DFT results

Task: estimate the r²SCAN result for a regular Si-Si bond with added 2 H near the interface of SiO2 on Si(001) (model 2) (1.9 Å from interface 1 on the Si side) (remark: one site in one model; the defect moves or rebonds away from this site; this method missed its lab check).
Answer: Si-H bond length (charge state 0) 1.490 Å, harmonic Si-H stretch wavenumber (charge state 0) 2170 cm-1, anharmonic Si-H stretch wavenumber (charge state 0) 2097 cm-1, harmonic Si-D stretch wavenumber (charge state 0) 1561 cm-1 and anharmonic Si-D stretch wavenumber (charge state 0) 1524 cm-1